Simulation summary

layered hexagonal (held flat) GaN with Zn on 25% of the cation sites and W on 8.33% of the cation sites (stress-free, one quasi-random Ga32Zn12W4N48 cell) was studied in r2SCAN+rVV10, where its volume/cation equals 22.85 Å3 and its axial ratio c/a equals 1.418.

Within r2SCAN+rVV10, polar orthorhombic (Pca21) HfO2 with uncompensated vacancies on 3.12% of the O sites (clamped to the polar phase's (111) plane at 0% biaxial strain, in its own lowest orientation, Hf32O62 cell) is found to have a volume/cation of 32.94 Å3 and a σ_in-plane, mean (+ tensile, − compressive) of -0.1 GPa.

Within r2SCAN+rVV10, antipolar orthorhombic (Pbca) Hf0.5Zr0.5O2 with La on 6.25% of the cation sites and Ta on 6.25% of the cation sites (clamped to the polar phase's (001) plane at -2% biaxial strain, in its own lowest orientation, one quasi-random Hf14Zr14La2Ta2O64 cell) is found to have a volume/cation of 33.84 Å3 and a σ_in-plane, mean (+ tensile, − compressive) of -0.1 GPa.